Computed values

* NbVP2 (Imm2), -4.5% biaxial strain in the (001) plane, other dimensions held: SevenNet-0 (machine-learned potential) strain energy 77.82 meV atom⁻¹, mean in-plane stress (negative in compression) -20.55 GPa
* tetragonal LiScO$_{2}$ (No. 92): MACE-MPA-0+D3(BJ) (machine-learned potential) Hill shear modulus 22.92 GPa, VRH Young's modulus 62.05 GPa, elastic stiffness constant C$_{11}$ 84.68 GPa, elastic stiffness constant C$_{12}$ 69.10 GPa, elastic stiffness constant C$_{13}$ 53.32 GPa, elastic stiffness constant C$_{33}$ 117.2 GPa
* monoclinic MnZnAl$_{4}$Te$_{8}$ (No. 5), under biaxial strain of -0.5% in the (001) plane: PBEsol unit-cell edge length a 13.40 Å, b-axis length 5.861 Å, c-axis lattice parameter 11.82 Å, volumetric mass density 4.965 g/cm^3, average nearest-neighbor distance 2.638 Å, minimum first-shell distance around Mn 2.669 Å
* orthorhombic KSrVO$_{4}$ (No. 62): PBEsol directionally averaged hole effective mass (harmonic mean) 2.224 mₑ
* Sc4Y3N7 (C2/m), on the lattice of Sc4In3N7: r2SCAN average nearest-neighbor distance 2.227 Å, average nearest-neighbor distance at the 6-coordinate Y site 2.334 Å
* tetragonal BaCaTi$_{2}$O$_{6}$ (No. 123), under biaxial strain of +3% in the (110) plane: PBE strain energy 21.53 meV atom⁻¹, mean in-plane stress (negative in compression) 9.107 GPa
* trigonal GaAlAsSb (No. 156), -1.6% strain applied along the [0001] axis: PET-OMAD-S (machine-learned potential) minimum optical phonon frequency ω$_{min}$ at the Γ point (imaginary modes negative) 50.56 1/cm
* rhombohedral W$_{2}$RhCoAl$_{4}$ (No. 166), at a pressure of 12 GPa: LAK DOS near E$_{F}$ (about ±0.2 eV) 0.542 states/eV per atom, spin polarization around the Fermi energy -70.68 %, maximum spin magnetic moment on a single atom 1.835 Bohr magnetons